{"formula": "gas-phase reaction SbH2(NH2) → SbH + NH3", "xc": "r2SCAN-D4//PBE0-D3(BJ)", "remark": "not checked against measurements", "heat of reaction at 298 K (ΔH, negative if exothermic) [kJ/mol]": 64.6}
{"formula": "gas-phase ligand exchange Al(CH3CH(CH3)O)(CH3)2 + SiH3N(CH3)2 → Al(CH3CH(CH3)O)(N(CH3)2)(CH3) + SiH3CH3", "xc": "PBE0-D3(BJ)//ωB97X-D3(BJ)", "remark": "not checked against measurements", "heat of reaction ΔH at 298 K [kJ/mol]": -39.9}
{"formula": "gas-phase reaction Al(CH3)2I → Al(CH3) + CH3I", "xc": "r2SCAN-D4//PBE0-D3(BJ)", "remark": "not checked against measurements", "ΔH_rxn at 298 K [kJ/mol]": 336.5}
{"formula": "gas-phase reaction Si(CH3)3(OH) → C2H6 + Si(CH3)(OH)", "xc": "optB88-vdW//PBE0-D3(BJ)", "remark": "not checked against measurements", "ΔH_rxn at 298 K [kJ/mol]": 214.5}
{"formula": "the gas-phase reaction SnCl3(NiPr2) → SnHCl3 + iPrN=CMe2", "xc": "ωB97M(2)//PBE0-D3(BJ)", "remark": "not checked against measurements", "heat of reaction at 298 K (ΔH, negative if exothermic) [kJ/mol]": 82.2}
{"formula": "gas-phase reaction Al(CH3CH(CH2)CH3)2I → Al(CH3CH(CH2)CH3)(CH3)I + CH3CHCH2", "xc": "r2SCAN-D4//PBE0-D3(BJ)", "remark": "not checked against measurements", "ΔH_rxn at 298 K [kJ/mol]": 80.1}
{"formula": "the gas-phase reaction VCp2 + NH3 → VCp(NH2) + CpH", "xc": "r2SCAN-D4//PBE0-D3(BJ)", "remark": "not checked against measurements", "heat of reaction at 298 K (ΔH, negative if exothermic) [kJ/mol]": 189.0}
{"formula": "gas-phase reaction Ag(OMe) → AgH + HCHO", "xc": "r2SCAN-D4//PBE0-D3(BJ)", "remark": "not checked against measurements", "heat of reaction at 298 K (ΔH, negative if exothermic) [kJ/mol]": 47.0}
{"formula": "gas-phase reaction GaI3 + HF → GaFI2 + HI", "xc": "ωB97M-V//PBE0-D3(BJ)", "heat of reaction at 298 K (ΔH, negative if exothermic) [kJ/mol]": 42.5, "Δ_rG (298 K, 1 bar) [kJ/mol]": 37, "Δ_rG (500 K, 1 bar) [kJ/mol]": 33, "Δ_rG (700 K, 1 bar) [kJ/mol]": 28}
{"formula": "the gas-phase reaction Pt(CH3)3Cp → Pt(CH3)3 + Cp", "xc": "ωB97M-V//PBE0-D3(BJ)", "remark": "not checked against measurements", "ΔH_rxn at 298 K [kJ/mol]": 308.2}
{"formula": "gas-phase reaction Al(N(CH3)2)3 → AlH(N(CH3)2)2 + CH3NCH2", "xc": "optB88-vdW//PBE0-D3(BJ)", "remark": "not checked against measurements", "ΔH_rxn at 298 K [kJ/mol]": 154.8}
{"formula": "gas-phase reaction BH2OCH(CH2N(CH3)2)(CH3) → BH2OCH(CH2NCH3)(CH3) + CH3", "xc": "rev-vdW-DF2//PBE0-D3(BJ)", "remark": "not checked against measurements", "ΔH_rxn at 298 K [kJ/mol]": 263.8}
{"formula": "gas-phase oxidative addition Ir(MeCp) + HCl → IrH(MeCp)Cl", "xc": "ωB97M-V//ωB97X-D3(BJ)", "remark": "this method missed its lab check on transition metals' reaction enthalpies; strong spin-orbit coupling is left out", "heat of reaction ΔH at 298 K [kJ/mol]": -342.8, "Gibbs free energy of the products relative to the reactants at 100 °C and 1 bar [kJ/mol]": -283.2, "Gibbs free energy of the products relative to the reactants at 200 °C and 1 bar [kJ/mol]": -266.9, "Gibbs free energy of the products relative to the reactants at 300 °C and 1 bar [kJ/mol]": -250.5, "Gibbs free energy of the products relative to the reactants at 400 °C and 1 bar [kJ/mol]": -234.3}
{"formula": "gas-phase reaction ZnF2 + H2S → ZnF(SH) + HF", "xc": "PBE0-D3(BJ)", "remark": "not checked against measurements", "heat of reaction at 298 K (ΔH, negative if exothermic) [kJ/mol]": -40.2, "reaction entropy ΔS_r (298 K, 1 bar) [J/(mol K)]": 9}
{"formula": "gas-phase reaction Al(N(CH3)2)Cl2 → AlHCl2 + CH3NCH2", "xc": "PBE0-D3(BJ)", "remark": "not checked against measurements", "ΔH_rxn at 298 K [kJ/mol]": 193.1, "reaction entropy ΔS at T = 298 K and p = 1 bar [J/(mol K)]": 170}
{"formula": "gas-phase protolysis RuCp2 + CH3OH → Ru(CH3O)Cp + CpH", "xc": "ωB97M-V//ωB97X-D3(BJ)", "remark": "this method missed its lab check on transition metals' reaction enthalpies", "heat of reaction ΔH at 298 K [kJ/mol]": 257.6, "Gibbs free energy of the products relative to the reactants at 100 °C and 1 bar [kJ/mol]": 233.1, "Gibbs free energy of the products relative to the reactants at 200 °C and 1 bar [kJ/mol]": 227.3, "Gibbs free energy of the products relative to the reactants at 300 °C and 1 bar [kJ/mol]": 221.7, "Gibbs free energy of the products relative to the reactants at 400 °C and 1 bar [kJ/mol]": 216.2}
{"formula": "reaction of ScCl3 with HCOOH to form Sc(HCOO)Cl2 and HCl in the gas phase", "xc": "PBE0-D3(BJ)//ωB97X-D3(BJ)", "remark": "the same calculation in ωB97M-V missed its lab check on transition metals' reaction enthalpies", "heat of reaction ΔH at 298 K [kJ/mol]": -52.8}
{"formula": "gas-phase reaction BBr3 + HF → BFBr2 + HBr", "xc": "ωB97M-V//PBE0-D3(BJ)", "heat of reaction at 298 K (ΔH, negative if exothermic) [kJ/mol]": -71.8, "Δ_rG (298 K, 1 bar) [kJ/mol]": -75, "Δ_rG (500 K, 1 bar) [kJ/mol]": -78, "Δ_rG (700 K, 1 bar) [kJ/mol]": -80}
{"formula": "the gas-phase reaction SiH3OC(CF3)(CHC(CF3)(O)) → SiH3OC(CF3)(CHCO) + CF3", "xc": "ωB97M(2)//PBE0-D3(BJ)", "remark": "not checked against measurements", "ΔH_rxn at 298 K [kJ/mol]": 349.4}
{"formula": "gas-phase reaction InMe2(dmp) + NH3 → InMe(NH2)(dmp) + CH4", "case": "dmp: 3-dimethylaminopropyl", "xc": "ωB97M-V//PBE0-D3(BJ)", "remark": "not checked against measurements", "heat of reaction at 298 K (ΔH, negative if exothermic) [kJ/mol]": -39.1, "Δ_rG (298 K, 1 bar) [kJ/mol]": -35, "Δ_rG (500 K, 1 bar) [kJ/mol]": -33, "Δ_rG (700 K, 1 bar) [kJ/mol]": -31}
{"formula": "gas-phase reaction Al(CH3)I2 → AlI2 + CH3", "xc": "r2SCAN-D4//PBE0-D3(BJ)", "remark": "not checked against measurements", "ΔH_rxn at 298 K [kJ/mol]": 305.1}
{"formula": "gas-phase reaction SbH2Me → SbH + CH4", "xc": "CCSD(T)//PBE0-D3(BJ)", "remark": "not checked against measurements", "heat of reaction at 298 K (ΔH, negative if exothermic) [kJ/mol]": 57.5}
{"formula": "the gas-phase reaction MoCp2 + Si(NH2)4 → MoH(NHSi(NH2)3)Cp2", "case": "second reactant: a molecular model of an amino group; surface modeled: silicon nitride", "xc": "PBE0-D3(BJ)//ωB97X-D3(BJ)", "remark": "not checked against measurements", "heat of reaction ΔH at 298 K [kJ/mol]": -54.1}
{"formula": "gas-phase reaction (CH3)3CNH2 → CH3C(CH3)NH2 + CH3", "xc": "PBE0-D3(BJ)", "ΔH_rxn at 298 K [kJ/mol]": 323.3, "reaction entropy ΔS at T = 298 K and p = 1 bar [J/(mol K)]": 180}
{"formula": "gas-phase reaction BH2(NH2) → BH + NH3", "xc": "r2SCAN-D4//PBE0-D3(BJ)", "remark": "not checked against measurements; the program warned about an electronic state", "heat of reaction at 298 K (ΔH, negative if exothermic) [kJ/mol]": 514.0}
{"formula": "gas-phase abstraction pathway from SiH3N(CH3)2 + Cl to SiH3N(CH2)(CH3) + HCl", "xc": "CCSD(T)//ωB97X-D3(BJ)", "heat of reaction ΔH at 298 K [kJ/mol]": -44.1}
{"formula": "gas-phase reaction Sb(NMe2)3 + NH3 → Sb(NH2)(NMe2)2 + HNMe2", "xc": "CCSD(T)//PBE0-D3(BJ)", "remark": "not checked against measurements", "heat of reaction at 298 K (ΔH, negative if exothermic) [kJ/mol]": 8.4}
{"formula": "gas-phase abstraction reaction of MoO2F2 with CH3 to give MoO2F and CH3F", "xc": "PW6B95-D3(BJ)//ωB97X-D3(BJ)", "remark": "the same calculation in ωB97M-V missed its lab check on transition metals' reaction enthalpies", "heat of reaction ΔH at 298 K [kJ/mol]": 76.2}
{"formula": "gas-phase abstraction reaction of Zn(CH3)2 with OH to give Zn(CH2)(CH3) and H2O", "xc": "r2SCAN-D4//ωB97X-D3(BJ)", "heat of reaction ΔH at 298 K [kJ/mol]": -77.3}
{"formula": "the gas-phase insertion NbF5 + SiCl2 → Nb(SiCl2F)F4", "xc": "ωB97M-V//ωB97X-D3(BJ)", "remark": "this method missed its lab check on transition metals' reaction enthalpies", "heat of reaction ΔH at 298 K [kJ/mol]": -109.6, "Gibbs free energy of the products relative to the reactants at 100 °C and 1 bar [kJ/mol]": -54.0, "Gibbs free energy of the products relative to the reactants at 200 °C and 1 bar [kJ/mol]": -38.2, "Gibbs free energy of the products relative to the reactants at 300 °C and 1 bar [kJ/mol]": -22.6, "Gibbs free energy of the products relative to the reactants at 400 °C and 1 bar [kJ/mol]": -6.9}
{"formula": "the gas-phase reaction ZnCl(StBu) → ZnCl(SH) + Me2C=CH2", "xc": "CCSD(T)//PBE0-D3(BJ)", "remark": "not checked against measurements", "heat of reaction at 298 K (ΔH, negative if exothermic) [kJ/mol]": 75.2}
{"formula": "gas-phase silylation reaction SiH3N(CH3)2 + SiH4 → Si2H6 + HN(CH3)2", "xc": "PW6B95-D3(BJ)//ωB97X-D3(BJ)", "remark": "not checked against measurements", "heat of reaction ΔH at 298 K [kJ/mol]": 44.8}